gas-phase TS for protolytic formation of Al(CH3O)3 from Al(C2H5)(CH3O)2 and CH3OH with release of C2H6, along the singlet reaction coordinate | ωB97X-D3(BJ) | imaginary-mode wavenumber (magnitude): 1289 cm-1 | d(Al–H) of the additional bond between the reactants: 1.79 Å | MBO(Al–H) for the additional bond between reactants 1 and 2: 0.14 | net Hirshfeld charge on the first reactant moiety: -0.05 e
the transition state of the gas-phase protolysis RhCl(CO)2 + CH3CH2OH → Rh(CH3CH2O)(CO)2 + HCl, singlet path | ωB97X-D3(BJ) | imaginary-mode wavenumber (magnitude): 441 cm-1 | d(Rh–C) of the additional bond between the reactants: 2.37 Å | MBO(Rh–C) for the additional bond between reactants 1 and 2: 0.19 | d(Rh–H) of the additional bond between the reactants: 1.88 Å | MBO(Rh–H) for the additional bond between reactants 1 and 2: 0.22 | net Hirshfeld charge on the first reactant moiety: -0.07 e
activated complex in the gas-phase addition reaction between WO2Cl2 and HBr that gives WO(OH)BrCl2, along the singlet reaction coordinate | ωB97X-D3(BJ) | imaginary-mode wavenumber (magnitude): 1158 cm-1 | net Hirshfeld charge on the first reactant moiety: 0.10 e
transition state of the aqueous hydrolytic cleavage of Nb-O in NbO(OH)2-ONbO(OH)2 (Nb2O5 model cluster), 3 further explicit waters, in pure water, hydrolysis; at this point: Nb-O breaks | B3LYP-D4/C-PCM | abs(ν_imag): 80 cm-1
transition state of the gas-phase abstraction Co(Me-amd)2 + CH3 → Co(CH3NC(CH3)NCH2)(Me-amd) + CH4, triplet path; Me-amd: N,N'-dimethylacetamidinate | ωB97X-D3(BJ) | imaginary-mode wavenumber (magnitude): 1509 cm-1 | net Hirshfeld charge on the first reactant moiety: 0.05 e | total spin population on the atoms of the first reactant: 1.44
TiF4 + GeH3 → TiF3 + GeH3F TS (abstraction, gas phase), on the doublet surface | ωB97X-D3(BJ) | imaginary-mode wavenumber (magnitude): 218 cm-1 | d(Ti–Ge) of the additional bond between the reactants: 2.74 Å | MBO(Ti–Ge) for the additional bond between reactants 1 and 2: 0.52 | net Hirshfeld charge on the first reactant moiety: -0.29 e | total spin population on the atoms of the first reactant: 0.60
gas-phase TS for protolytic formation of Al(OH)2Cl from Al(CH3)(OH)Cl and H2O with release of CH4, along the singlet reaction coordinate | ωB97X-D3(BJ) | imaginary-mode wavenumber (magnitude): 1314 cm-1 | d(Al–H) of the additional bond between the reactants: 1.79 Å | MBO(Al–H) for the additional bond between reactants 1 and 2: 0.15 | net Hirshfeld charge on the first reactant moiety: -0.05 e
transition state of the gas-phase silylation Mo((CH3)3CN)2Cl2 + SiH4 → Mo((CH3)3CN)2(SiH3)Cl + HCl, along the singlet reaction coordinate | ωB97X-D3(BJ) | imaginary-mode wavenumber (magnitude): 502 cm-1 | d(Mo–H) of the additional bond between the reactants: 1.99 Å | MBO(Mo–H) for the additional bond between reactants 1 and 2: 0.20 | net Hirshfeld charge on the first reactant moiety: 0.02 e